DFT results

* bare (111)-oriented iridium surface, surface Ir atom (bonded to 9 Ir, and to C of the adsorbate; 0.1 Å above the adsorbate-free surface's top heavy atom; one of 3 alike) beside the adsorbed product of the step Pt(MeCp)Me3 → Pt(MeCp)Me2* + Me*, areal coverage of 0.98 per square nanometer: r2SCAN ΔSCF on r2SCAN+rVV10 geometries (remark: its lab check passed, but had no case like this; the product may have lower forms) BE(Ir 4f7/2) relative to the Fermi edge with single-line experimental calibration 60.51 eV, Ir 4f7/2 chemical shift referenced to the substrate's own Ir 4f7/2 line -0.30 eV, initial-state term of ΔE_B(Ir 4f7/2) relative to the substrate line -0.41 eV, final-state term of ΔE_B(Ir 4f7/2) relative to the substrate peak 0.11 eV